First-principles data

Crystal & System & Theory & Remark & Result \\
\hline
oxygen vacancy near the a-Y₂O₃/a-SiO₂ interface & 0.2 Å deep in a-SiO₂ from interface 1, bonded to 2 Si and 1 Y, for EF at the valence band edge of a-Y₂O₃ and O₂ molecules as the reservoir & r2SCAN & one site in one model; not checked against measurements & ΔEf, charge state +1 5.59 eV; ΔEf, charge state 0 5.60 eV \\
HF/HCl-induced Si–N scission in Si(CH₃)₂(NH₂)-NHSiH₃ (a cluster mimicking SiCN) in aqueous medium & 3 additional explicit water molecules, 1 M preassociated etchant, associative pathway & PBE0-D3(BJ)/SMD//B3LYP-D4 & this method missed its lab check; ωB97M-V's Si-N barriers are far below those from measured etch rates & overall free-energy barrier ΔG‡ (25 °C, largest climb from the reactants or any earlier minimum) 40.4 kJ mol⁻¹; log10 k (Eyring, per bond, k in s⁻¹, 25 °C, 1 M preassociated etchant) 5.7 \\